DFT results

DFT-r2SCAN gives GaP (F-43m) at a substitutional Si doping level of 3.9×10²⁰ cm⁻³ (Ga-site dopant fraction x = 1.56%) (neutral dopants in a periodic supercell, undoped r2SCAN lattice parameters, without SOC) (remark: not checked against measurements) a L-valley offset from the conduction band edge in the undoped material of 0.184 eV, a conduction valley shift (EL − Ec)_doped − (EL − Ec)_undoped of 0.015 eV, a height of the zone-center valley above the bottom of the conduction band in the pure host of 0.486 eV and a dopant-induced change in the offset of the zone-center conduction valley from the band edge of -0.003 eV. DFT-r2SCAN predicts that O-doped GaP (F-43m, 6.25% of P sites substituted, 1.5×10²¹ cm⁻³) (neutral dopants in a periodic supercell, undoped r2SCAN lattice parameters, without SOC) (remark: not checked against measurements) has a L-valley offset from the conduction band edge in the undoped material of 0.186 eV and a height of the zone-center valley above the bottom of the conduction band in the pure host of 0.485 eV. LAK on r²SCAN geometries predicts that Cd-doped SiGe (F-43m, 6.25% of Ge sites substituted, 1.5×10²¹ cm⁻³) (ordered alloy, periodic dopants in charge state q = 0, undoped lattice parameters from r2SCAN, w/o SOC) (remark: not checked against measurements) has a L-valley offset from the conduction band edge in the undoped material of 0.450 eV. TASK on r²SCAN geometries gives Ge-doped GaP (F-43m, 6.25% of Ga sites substituted, 1.5×10²¹ cm⁻³) (neutral dopants in a periodic supercell, undoped r2SCAN lattice parameters, without SOC) (remark: not checked against measurements; its carriers are neither clearly free nor bound) a L-valley offset from the conduction band edge in the undoped material of 0.239 eV and a height of the zone-center valley above the bottom of the conduction band in the pure host of 0.808 eV. TASK on r²SCAN geometries predicts that ZnTe (F-43m) with Sb on 1.56% of the Te sites (2.8×10²⁰ cm⁻³) (periodic array of neutral dopants, at the undoped r2SCAN+rVV10 lattice, no spin-orbit coupling) (remark: not checked against measurements; its carriers are neither clearly free nor bound) has a L-valley offset from the conduction band edge in the undoped material of 0.262 eV and a conduction valley shift (EL − Ec)_doped − (EL − Ec)_undoped of -0.006 eV. TASK on r²SCAN geometries gives Cd-doped GaP (F-43m, 6.25% of Ga sites substituted, 1.5×10²¹ cm⁻³) (neutral dopants in a periodic supercell, undoped r2SCAN lattice parameters, without SOC) (remark: not checked against measurements) a L-valley offset from the conduction band edge in the undoped material of 0.239 eV, a conduction valley shift (EL − Ec)_doped − (EL − Ec)_undoped of -0.078 eV, a height of the zone-center valley above the bottom of the conduction band in the pure host of 0.808 eV and a dopant-induced change in the offset of the zone-center conduction valley from the band edge of -0.043 eV. LAK on r²SCAN geometries gives GaAs (F-43m) with P on 3.12% of the As sites (6.9×10²⁰ cm⁻³) (periodic array of neutral dopants, at the undoped r2SCAN lattice, no spin-orbit coupling) (remark: not checked against measurements) a L-valley offset from the conduction band edge in the undoped material of 0.269 eV and a conduction valley shift (EL − Ec)_doped − (EL − Ec)_undoped of -0.002 eV. HSE06 on r²SCAN geometries gives GaSb (F-43m) with Si on 6.25% of the Sb sites (1.1×10²¹ cm⁻³) (periodic array of neutral dopants, at the undoped r2SCAN+rVV10 lattice, no spin-orbit coupling) (remark: not checked against measurements) a L-valley offset from the conduction band edge in the undoped material of 0.178 eV, a conduction valley shift (EL − Ec)_doped − (EL − Ec)_undoped of -0.017 eV, an energy separation of the Δ valley at 0.81 ΓX from the conduction band edge in the undoped material of 0.527 eV and a Δ(E_valley − Ec), doped minus undoped, for the CB valley at 0.81 of Γ→X of -0.025 eV.